DFT results

adsorbate-free W(110), F atom (bonded to B, and to W of the surface; one of 3 alike) of intact adsorbed BF3, adsorption density 0.88 nm⁻²
functional: RPBE ΔSCF on r²SCAN+rVV10 geometries
remark: its lab check passed, but had no case like this
F 1s core-level binding energy relative to EF (calibrated against one experimental peak): 686.05 eV

detachment of CO from surface-bound Pt(CO), with both CO and Pt staying adsorbed, on Pt(111)
functional: r²SCAN+rVV10//rev-vdW-DF2
remark: the same calculation in rev-vdW-DF2 missed its lab check
activation energy (Ea) relative to the adsorbed reactant state: 0.49 eV